Calculated properties

Q: What does HSE06 give for LuSb3F12 (Cm, #8)?
A: The calculated smallest valence-to-conduction band separation at the same k-point is 6.33 eV.

Q: What does HSE06 give for TlBO<sub>2</sub> (R32)?
A: The calculated band gap is 1.62 eV.

Q: What does r2SCAN give for HoThAsSe (P4/mmm)?
A: The volume per atom is 25.3 A^3/atom.

Task: estimate the r2SCAN result for NaFeF<sub>4</sub> (sodium iron fluoride) (P-3).
Answer: maximum magnetic moment on an individual atom 4.01 μ_B, saturation magnetization 0.00 T and ferromagnetic stabilization energy relative to the lowest competing magnetic order -114.2 meV per magnetic atom

Task: estimate the PBE result for GdRu6SnB2 (P4/mmm).
Answer: maximum magnetic moment on an individual atom 6.95 μ_B, saturation magnetization 0.53 T, modulus of the electron spin polarization P(E<sub>F</sub>) 16 % and ferromagnetic stabilization energy relative to the lowest competing magnetic order 3 meV per magnetic atom

Q: What does r2SCAN give for Cs<sub>3</sub>AgC<sub>4</sub> (cesium silver carbide) (R-3m)?
A: The volume per atom is 31.7 A^3/atom.

Q: What does r2SCAN+rVV10 give for Ac<sub>3</sub>Au<sub>3</sub>Sb<sub>4</sub> (actinium gold antimonide) (I-43d)?
A: The crystallographic density D<sub>x</sub> is 10.40 g/cc and the crystal binding energy relative to isolated atoms is 4.49 eV/atom.

Task: estimate the r2SCAN+rVV10 result for MnBi2 (I4/mcm) (remark: the magnetic order is undecided).
Answer: maximum magnetic moment on an individual atom 4.06 μ_B, saturation magnetization 0.00 T, modulus of the electron spin polarization P(E<sub>F</sub>) 0.0 % and ferromagnetic stabilization energy relative to the lowest competing magnetic order -3 meV per magnetic atom

Task: estimate the r2SCAN result for MgMn<sub>2</sub>Ni<sub>3</sub>Ge<sub>3</sub> (magnesium manganese nickel germanide) (Pnma) (remark: the magnetic order is undecided).
Answer: net magnetic moment μ 0.03 Bohr magnetons per atom

Q: What does DD-r2SCANH give for Be<sub>4</sub>Si<sub>2</sub>O<sub>7</sub>(OH)<sub>2</sub> (Cmc2<sub>1</sub>)?
A: The calculated band gap is 10.39 eV.

Task: estimate the PBE result for Cs3BiBr6 (R-3c).
Answer: crystallographic density D<sub>x</sub> 3.73 g/cc, energy relative to competing phases -19 meV per atom and crystal binding energy relative to isolated atoms 2.75 eV/atom

Task: estimate the r2SCAN result for LuCoH<sub>4</sub> (lutetium cobalt hydride) (Cmcm).
Answer: crystallographic density D<sub>x</sub> 8.09 g/cc, energy relative to competing phases 47 meV per atom and crystal binding energy relative to isolated atoms 3.48 eV/atom